DFT results

When SnPb5SeTeS4 (#6) is calculated with HSE06, the formation energy is -0.49 eV per atom. We ran HSE06 on Ag_Pt (site 3 of 4) in Mg2RuPt9 (#123) (1 in 18) (remark: doubtful: it includes the strain energy of another functional's geometry) and found that its ΔE_sub is 0.67 eV. We ran PBEsol on Cd2Hg4S3Se3 (#8) and found that its atomic volume is 27.0 Å3/atom. When Cl_Cu× in La5Cu4P4O4Cl2 (#139) (38-atom cell) is calculated with HISS (remark: doubtful: the cell, or its vacuum, may be too small for this result), the density of electronic states g(E) within roughly 0.4 eV on either side of the Fermi level is 0.125 states/eV per atom. We ran HSE06 on the (11-20) surface plane of 2H-BaNiO3 (#194) (8.4 Å film) and found that its E_vac − E_VBM is 6.40 eV. We ran HSE06 on Ge_Al (site 1 of 3) in RuCu4Al10 (#139) (1 in 20) and found that its ΔE_sub is 0.35 eV. When As_Se in AgCd2GaSe4 (#121) (1 in 16) is calculated with HSE06 (remark: doubtful), the computed largest eigenvalue gap in the neighborhood of the Fermi level is 0.536 eV. In experiments on undoped AgCd2GaSe4 (phase not stated), the band gap is 1.74 eV (77 K, approximate value). We ran HSE06 on the (11-20) surface plane of AgInSe2 (#166) (7.9 Å film) and found that its computed VBM–CBM gap is 3.16 eV. Experimentally, bulk AgInSe2 (I-42d) has a band gap of 1.18 eV. When the (110) surface plane of Cr3Pd7 (#12) (14.9 Å film) is calculated with r2SCAN (remark: not the ground state), the mean nearest-neighbor separation is 2.639 Å, the z_max − z_min of the slab's atomic positions is 14.18 Å and the shortest interatomic distance is 2.553 Å. When the (110) surface plane of Sc2PtPd (#225) (9.2 Å film) is calculated with r2SCAN, the γ_surf is 1.27 J/m^2. We ran HSE06 on Mg4Ag4Ga4Se11I (#8) and found that its computed largest eigenvalue gap in the neighborhood of the Fermi level is 1.004 eV and its computed energy separation between the highest filled and lowest empty states is 0.000 eV. When Vac_Hf× in HfV2Ga4 (#139) (28-atom cell, from the pure elements) is calculated with r2SCAN, the formation energy is 2.06 eV. We ran r2SCAN+SOC on the (100) surface of ScHfTi2Sb2 (I4mm) (3.9 Å film) (remark: doubtful: it includes the strain energy of another functional's geometry) and found that its γ_surf is 1.63 J/m^2. When V_Ga× (site 1 of 4) in Ga2AlN3 (#6) (48-atom cell) is calculated with r2SCAN, the total spin magnetic moment of the cell is 3 Bohr magnetons and the largest local magnetic moment (spin contribution) is 0.583 Bohr magnetons. We ran HISS on the (010) surface plane of arsenopyrite-type FeAsSe (5.8 Å film) and found that its E_vac − E_CBM is 4.28 eV. We ran r2SCAN on a neutral Al vacancy in ScNiAlO4 (Imma) (28-atom cell) (remark: not the ground state) and found that its total spin magnetic moment of the cell is 5 Bohr magnetons and its largest local magnetic moment (spin contribution) is 1.242 Bohr magnetons. We ran r2SCAN on As substituting for Nb in Nb3S4 (P63/m) (1 in 12) and found that its density of electronic states g(E) within roughly 0.4 eV on either side of the Fermi level is 0.400 states/eV per atom. We ran r2SCAN on the (100) surface plane of ordered GaAs0.8Sb0.2 (#119) (8.1 Å film) and found that its computed smallest direct gap is 1.031 eV. We ran r2SCAN on Cs_K in K2HfNbO6 (#225) (1 in 8) and found that its unit-cell parameter a is 8.174 Å, its ⟨d⟩ from the doped site to its 12 NNs is 2.949 Å and its relative change in mean atomic volume is 1.067 %. When a neutral Bi vacancy in Na3Sr2CaSb2Bi (Amm2) (36-atom cell, from the pure elements) is calculated with r2SCAN, the formation energy is 3.36 eV. We ran WC on V_Ba× (9-fold site) in Ba3Ti4O9 (#166) (32-atom cell, from the pure elements) (remark: doubtful: it includes the strain energy of another functional's geometry) and found that its formation energy is 2.10 eV. When the (10-11) surface of BaGa2Ge2 (P-3m1) (10.0 Å film) is calculated with LDA (remark: doubtful), the workfunction is 3.40 eV. We ran r2SCAN on the (010) surface plane of Ca2AgCu2 (#15) (8.4 Å film) and found that its density of electronic states g(E) within roughly 0.2 eV on either side of the Fermi level is 0.504 states/eV per atom. When the (001) surface plane of Pt6Ni5P (#71) (17.2 Å film) is calculated with PBEsol, the density of electronic states g(E) within roughly 0.2 eV on either side of the Fermi level is 1.317 states/eV per atom, the DOS spin polarization near EF is -45.07 % and the largest local magnetic moment (spin contribution) is 0.732 Bohr magnetons. We ran r2SCAN on Cr4SnSe8 (#216) and found that its density of electronic states g(E) within roughly 0.4 eV on either side of the Fermi level is 0.279 states/eV per atom, its DOS spin polarization near EF is 74.01 % and its largest local magnetic moment (spin contribution) is 3.053 Bohr magnetons. We ran r2SCAN on the (010) surface plane of CuSn2As3 (#9) (18.7 Å film) and found that its γ_surf is 0.66 J/m^2. We ran LDA on the (110) surface of BaYAgSe3 (Cmcm) (8.1 Å film) (remark: doubtful: it includes the strain energy of another functional's geometry) and found that its γ_surf is 0.76 J/m^2. When the (110) surface plane of NbCoNiAl (#216) (4.2 Å film) is calculated with r2SCAN, the computed VBM–CBM gap is 0.00 eV. We ran mBEEF on a (110)-cut slab of Ir2CoZn (about 8 Å thick) and found that its net spin moment is 0.49 μB per atom. When Ti substituting for Sc (site 1 of 3) in MgSc3Pt2 (Pmc21) (1 in 12) is calculated with r2SCAN, the unit-cell parameter a is 4.484 Å, the b-axis length is 8.162 Å, the unit-cell edge length c is 6.438 Å, the ⟨d⟩ from the doped site to its 3 NNs is 2.778 Å and the relative change in mean atomic volume is -1.931 %. When the (110) surface plane of Hf3Cr2N5 (#139) (8.8 Å film) is calculated with HSE06, the net spin moment is 0.64 μB per atom. We ran TASK on Cd_In in NaCl-type InAs (1 in 16) and found that its density of electronic states g(E) within roughly 0.4 eV on either side of the Fermi level is 0.479 states/eV per atom.